## Ca2Ga (P-62m)
r²SCAN results
elastic constant (C11): 52.0 GPa
elastic constant (C12): 22.1 GPa
elastic constant (C13): 24.8 GPa
elastic constant (C33): 38.8 GPa
elastic constant (C44): 27.3 GPa

## Mg2CuGa3 (#25)
r²SCAN results
elastic constant (C11): 62.0 GPa
elastic constant (C12): 52.5 GPa
elastic constant (C13): 38.4 GPa
elastic constant (C22): 131 GPa
elastic constant (C23): 61.8 GPa
elastic constant (C33): 143 GPa

## Rh3IrAl4 (#47)
r²SCAN results
elastic constant (C11): 356 GPa
elastic constant (C12): 157 GPa
elastic constant (C13): 158 GPa
elastic constant (C22): 385 GPa
elastic constant (C23): 131 GPa
elastic constant (C33): 384 GPa

## La2Rh4CuGa3 (#115)
r²SCAN results
elastic constant (C11): 166 GPa
elastic constant (C12): 90.0 GPa
elastic constant (C13): 117 GPa
elastic constant (C33): 160 GPa
elastic constant (C44): 22.7 GPa
elastic constant (C66): 36.5 GPa